DFT results

Formula, Symmetry, Case, Method, Remark, Overall reaction energy per atom removed [eV]
bare amorphous HfO2, -, "reaction Hf* + 4 Htfac(g) → Hf vacancy holding 4 H + Hf(tfac)4(g) (tfac = trifluoroacetylacetonate) at a top Hf atom (originally bonded to 5 O), 1.19 nm² cell", r2SCAN+rVV10, this method missed its lab check on which materials etch; one patch of a glass that a learned potential made, -4.31
amorphous AlF3, -, "reaction Al* + 3 F* + 2 CH4(g) → Al vacancy + AlF(CH3)2(g) + 2 HF(g) at a top Al atom (originally bonded to 5 F), 1.39 nm² cell", RPBE//r2SCAN+rVV10, r2SCAN+rVV10 missed its lab check on which materials etch; one site of one small amorphous model, 5.97
amorphous Al2O3 (7.2 F nm⁻²), -, "reaction Al* + 3 F* + SiBr4(g) → Al vacancy + AlF2Br(g) + SiFBr3(g) at a top Al atom (originally bonded to 2 O and 2 F), lateral cell area of 1.11 nm²", RPBE//r2SCAN+rVV10, "r2SCAN+rVV10 missed its lab check on which materials etch; one patch of a glass that a learned potential made; the surface is metastable, as it has a lower form", 1.49
bulk solid phase of ZrF4, C2/c, etch reaction ZrF4(s) + 2 H2(g) → ZrH2F2(g) + 2 HF(g), rev-vdW-DF2//r2SCAN+rVV10, only r2SCAN+rVV10 has a lab check's verdict, 6.44